## W(NH<sub>2</sub>)<sub>3</sub>Cl<sub>2</sub> + NH<sub>3</sub> → W(NH<sub>2</sub>)<sub>4</sub>Cl + HCl protolysis transition state in the gas phase, doublet PES
ωB97X-D3(BJ) results
forming H–Cl bond length: 1.48 Å
Mayer bond order of the incipient H···Cl bond: 0.64

## product complex in the Ti(SiHCl<sub>2</sub>)(CH<sub>3</sub>)Cl<sub>2</sub> + HCl silylation channel of the gas-phase Ti(CH<sub>3</sub>)Cl<sub>3</sub> + SiH<sub>2</sub>Cl<sub>2</sub> reaction, S = 0
ωB97X-D3(BJ) results
d(H–Cl) for the bond formed by the reaction: 1.31 Å
Mayer bond order of the H–Cl bond formed in the reaction: 0.85